Computed values

wurtzite gallium nitride (P6_3mc), Ge-Mn pair (Ge_Ga–Mn_Ga), charge 0, spin 5/2, about C1 symmetry, nucleus: Ga with 4 N at 1.91 to 1.96 Å, 3.18 Å from the atom with the most spin, the higher in isotropic coupling's size of 2 such by HSE06 -> ⁶⁹Ga quadrupolar coupling constant CQ -9.47 MHz, quadrupolar asymmetry parameter ηQ 0.20, spin-up minus spin-down electron count in the atom's Voronoi cell 0.007 electrons, atomic s spin population ρs (PAW sphere) 0.002 electrons, p contribution to the site's PAW-sphere spin magnetisation 0.002 electrons, Nd↑ − Nd↓ in the atom's PAW sphere 0.002 electrons
monoclinic gallium oxide, F-Ti pair (F_O–Ti_Ga), charge +1, spin 1/2, on the O site with 3 Ga at a mean 1.91 Å and the Ga site with 6 O at a mean 2.00 Å, about C1 symmetry, nucleus: Ga with 4 O at 1.83 to 1.88 Å, 3.45 Å from the atom with the most spin by r2SCAN on HSE06 geometries -> ⁶⁹Ga quadrupolar coupling constant CQ 18.2 MHz, spin-up minus spin-down electron count in the atom's Voronoi cell 0.002 electrons